First-principles data

We ran rMS-RPBEl on a substitutional gold impurity at the rhodium site in Ru$_2$RhAl$_3$ [P4/mmm, No. 123] (sublattice concentration 1/4) and found that its D(E) averaged from about 0.4 eV below to about 0.4 eV above E$_F$ is 0.499 states/eV per atom.
When Pt$_2$FeNi$_2$Si$_2$ [C2/m, No. 12] is calculated with LDA+SOC, the D(E) averaged from about 0.4 eV below to about 0.4 eV above E$_F$ is 0.805 states/eV per atom, the largest single-site spin moment (m$_{max}$) is 1.975 μB and the maximum absolute m$_{orb}$ over all atomic sites is 0.040 μB.
When TaMo2WS8 [Imm2] is calculated with LDA, the D(E) averaged from about 0.4 eV below to about 0.4 eV above E$_F$ is 0.254 states/eV per atom.
When a substitutional indium impurity at the gallium site in L12 Fe$_3$Ga (sublattice concentration 1/8) is calculated with HSE06, the D(E) averaged from about 0.4 eV below to about 0.4 eV above E$_F$ is 0.472 states/eV per atom, the DOS spin polarization near E$_F$ is -40.21 %, the cell spin magnetic moment is 68.87 μB and the largest single-site spin moment (m$_{max}$) is 3.086 μB.